Computed values

According to HSE, a Ni_Ta center in ferroelectric LiTaO₃ in R3c, #161 (remark: a charge may not be stable; this method missed its lab check on levels) has an emission linewidth at 300 K for electron capture by the -2 charge state of 0.80 eV.
At the HISS + transition-state theory with r2SCAN prefactors level, hydrogen interstitial (H_i) in amorphous In-Si oxide with In:Si = 5:1 (N = 155 atoms, sample 4) (remark: a learned potential made the glass; the activation energy is too high, to judge by measurements on In-Ga-Zn oxides) shows a base-10 logarithm of the defect diffusivity in cm²/s at 100 °C in the +1 charge state of -19.7, a base-10 logarithm of the defect diffusivity in cm²/s at 200 °C in the +1 charge state of -15.8, a base-10 logarithm of the defect diffusivity in cm²/s at 300 °C in the +1 charge state of -13.2 and a base-10 logarithm of the defect diffusivity in cm²/s at 400 °C in the +1 charge state of -11.4.
According to DD-r2SCAN, a Fe_Hf center in HfZrO₄ in Pc, #7 (M_tot = 5 μ_B at q = +1, M_tot = 6 μ_B at q = 0) (remark: the same atoms are lower as another defect; the spin is unsure; such values missed their lab check) has a vertical emission energy for radiative electron capture at charge state +1 of 4.20 eV.
According to r2SCAN molecular dynamics, the recoil ejection of Cl from the surface of clean W(110) surface after addition of 14.2 Cl/nm² (outward normal impulse on an outermost chlorine atom bound to 1 surface tungsten atom, recoil energy 4.749 eV, one trajectory in a 0.85 nm² simulation cell at 0 K) has a peak retarding force on the recoiling chlorine atom of 2.41 eV/Å, a height gained by the chlorine atom at the force maximum of 0.77 Å, a polar angle of the outgoing velocity as the Cl comes free of 34 degrees, an E∥ of Cl as it clears the surface of 0.28 eV, a kinetic energy of the substrate when Cl clears the surface of 0.56 eV and a largest slab-atom displacement at the moment the ejected Cl comes clear of 0.54 Å.
At the HSE level, near-interface H interstitial in HfO₂/Si(001) (lower Si(001)/a-HfO₂ interface 2, 0.6 Å into the HfO₂, coordinated to 1 O at q = +1, to 1 Si at q = -1) (remark: one site in one model) shows a net spin magnetic moment in charge state -1 of 0.00 μ_B, a H–Si bond length, the shortest bond of the H atom, in charge state -1 of 1.494 Å and a Q(H) from IAO analysis, charge state -1 of -0.09 e.
At the r²SCAN level, an In atom (bonded to 5 O; to 6 O without the defect; 2.37 Å from the defect) at an O vacancy with one H 4.1 Å away (charge -1; as H on metal; the missing O was bonded to 2 Ga and 1 Zn; the metals nearest to the vacant site are In at 2.0 Å, In at 2.1 Å, In at 2.4 Å, Ga at 2.8 Å and Ga at 3.5 Å) in glassy InGaZnO₄ (remark: such values missed their lab check, which had only other elements; a learned potential made the glass; it may ionize in a larger cell; metals trap two of the electrons, and in HSE06 such forms are almost never as stable as charge +1) shows an indium-115 quadrupolar coupling C_Q of -346 MHz and an asymmetry parameter of the nuclear quadrupole interaction of 0.29.
At the PBEsol on r2SCAN geometries level, interstitial Ag in amorphous Ni₅₀Zr₅₀ (geometry-optimized from the largest cavities, site average) (remark: not checked against measurements; a learned potential made the glass) shows a solution energy relative to bulk Ag of 0.39 eV and an E_sol at the saddle point of the easiest hop, referenced to bulk Ag of 1.66 eV.
According to PBEsol ΔSCF on r2SCAN+rVV10 geometries, a surface O atom (bonded to H and Zn, and to Zn of the adsorbate; 0.7 Å above the adsorbate-free surface's top heavy atom) beside the adsorbed product of the step O-ZnEt* + OH → O-Zn(OH)* + Et (earlier: ZnEt2 binds at O-H and loses Et as C2H6) on hydroxylated wurtzite ZnO(0001), with 5.6 bridging OH per nm² (coverage 0.92 per nm²) (remark: its lab check passed, but had no case like this; the slab has an unscreened polarization field; the slab's own field lowers the top's lines by roughly 0.2 eV against the substrate's; the product may have lower forms) has a BE(O 1s) relative to E_vac of the surface prior to adsorption (single-line experimental calibration) of 535.21 eV and an O 1s chemical shift referenced to the substrate's own O 1s line of 1.68 eV.
At the HSE06 on r2SCAN+rVV10 geometries level, ZrO₂:Ho (18.8 cat%) in the monoclinic P21/c phase with compensating V_O on 4.69% of sites (relaxed lattice parameters and positions (zero stress), one Zr₂₆Ho₆O₆₁ SQS, no configurational averaging) (remark: not checked against measurements; the polar phase is strongly distorted; a more distorted form of the stress-free polar phase is lower; 4f levels left out) shows a top of the occupied states relative to that of the polar Pca2_1 phase, anion-aligned of -0.08 eV and a CBM position referenced to the CBM of the polar Pca21 phase, using anion alignment of 0.04 eV.
At the r²SCAN level, an O atom (neighbours In at 2.10 Å (which has 6 O), In at 2.16 Å (5 O), In at 2.17 Å (6 O); 3.9 Å from the defect) at an O vacancy holding one H (charge -1; as H on metal; the missing O was bonded to 1 In and 3 Zn; nearest metals Zn at 1.9 Å, Zn at 2.1 Å, In at 2.3 Å, Zn at 2.4 Å and Zn at 2.8 Å) in a-In-Zn-O (cation ratio In:Zn = 1:2) (remark: not checked against measurements; a learned potential made the glass; it may ionize in a larger cell; metals trap two of the electrons, and in HSE06 such forms are almost never as stable as charge +1; without the cell's charged background, about 0.2 eV higher per unit of positive charge; with the core hole its sign may differ) shows an initial-state O 1s core-level shift (CLS) from the mean O binding energy in the defect-free film of -0.50 eV and an initial-state O 1s core-level binding energy shift relative to the same atom in the defect-free structure of -0.41 eV.
At the HSE06 ΔSCF on r2SCAN+rVV10 geometries level, a C atom (in C2H6Ga; bonded to 3 H and Ga; one of 2 alike) of the adsorbed product of the step O-H* + GaMe3 → O-GaMe2* + CH4 on (-111)-oriented monoclinic ZrO₂ after surface hydroxylation (4.5 × 10¹⁴ OH/cm² in bridging sites) (adsorbed at a surface density of 0.75 × 10¹⁴ per cm²) (remark: its lab check passed, but had no case like this; the product may have lower forms) shows a BE(C 1s) relative to E_vac of the surface prior to adsorption (single-line experimental calibration) of 288.41 eV.
At the ωB97M-V//ωB97X-D3(BJ) level, the gas-phase oxidative addition RhCl(CO) + PH3 → RhH(PH2)Cl(CO) (remark: this method missed its lab check on activation energies) shows an enthalpy of activation at 298 K (singlet pathway, from separated reactants) of -63.9 kJ/mol.
At the RPBE//rev-vdW-DF2 level, the elementary step Al(CH₃CH(CH₂)CH₃)2(CH₂CHCH₂)* → Al(CH₃CH(CH₂)CH₃)2* + CH₂CHCH₂* on the Al-terminated Ni₂Al₃(10-11) surface (remark: the top lies below the separated reactants or products) shows a forward barrier Ea,fwd, referenced to the adsorbed reactant of -0.01 eV and a transition-state energy relative to the gas-phase reactant of -0.81 eV.
According to optB88-vdW//rev-vdW-DF2, Si3H8 adsorbed on Si-terminated TaSi2(10-12) precovered with 15.7 F per nm² (1.53 nm² cell) (remark: the same calculation in rev-vdW-DF2 missed its lab check on clean surfaces; the surface itself rearranges; the layer rearranges into a lower form than its reference; an adsorbed state may be short-lived; it may split as it lands; the layer has a lower arrangement that the search missed; the search may have missed a lower arrangement of the layer; may include a further rebuilding of the surface) has an adsorption energy E_ads (negative = bound) of -0.64 eV.
At the r2SCAN+rVV10 level, vacancy-compensated Si-doped AlN in the layered hexagonal phase, kept flat, with 6.25% Si and 2.08% vacancies per cation site (lattice-matched in plane to wurtzite (0001), biaxially strained by -2%, one SQS supercell (Al₄₄Si₃N₄₈)) (remark: not checked against measurements) shows a lattice parameter a of 3.033 Å and a unit-cell parameter c of 4.577 Å.
According to r2SCAN on HSE06 geometries, a nearest-neighbor Hf_Si–C_Si pair in β-Si₃N₄ (charge +1, spin 1/2, about C1 symmetry, nucleus: Si with 4 N at 1.70 to 1.77 Å, 3.28 Å from the atom with the most spin) (remark: the isotropic part lacks core polarization) has an isotropic HFCC of ²⁹Si of 5.47 MHz and an axial spin-dipolar term b of the ²⁹Si A-tensor (A∥ = a_iso + 2b) of -0.71 MHz.